Calculated properties

Within r2SCAN meta-GGA, the (101) surface of Nb2N3 (Pnma, No. 62) is found to have a surface energy of 1.71 J m⁻². The (111) surface of LaCrSi2 (Cmcm, No. 63) was studied in r2SCAN meta-GGA, where its surface energy equals 1.26 J m⁻². The (001) surface of copper dioxide (Pbca, No. 61) was studied in r²SCAN+U, where its IP equals 5.82 eV. BeZnAsI (Pna21, No. 33) was studied in r²SCAN+rVV10, where its total magnetic moment per atom equals 0.00 μB per atom. Within GGA-PBEsol, the (001) surface of LaTi3TaN5 (Pmmn, No. 59) is found to have a surface energy of 1.09 J m⁻². Within r2SCAN meta-GGA, In7GaGe7O24(CO4) (P1, No. 1) is found to have a cell volume per atom of 12.4 Å³ per atom. The (013) surface of caesium tungstate (Pnma, No. 62) was studied in r2SCAN meta-GGA, where its surface energy equals 0.23 J m⁻². TaIr4Ga3 (I4/mmm, No. 139) was studied in GGA-PBEsol, where its cell volume per atom equals 14.3 Å³ per atom. Ag2ZnSiS4 (Pc, No. 7) was studied in G0W0 with spin-orbit coupling, where its computed bandgap energy equals 3.09 eV. In the lab, Ag2ZnSiS4 (Pc) shows an optical gap of 3.28 eV. Within r²SCAN, averaged at 300 K, over all directions, Ca4Bi2O9 (P-3c1, No. 165) is found to have a direction-averaged hole mass of 3.89 m₀. Within r2SCAN meta-GGA, Ba6Cu4Sc3InO10S4 (Amm2, No. 38) is found to have a G of 48 GPa and a Young's modulus of 124 GPa. The (0001) surface of Li4BaAs2 (R-3m) was studied in r²SCAN+rVV10, where its surface energy equals 0.57 J m⁻².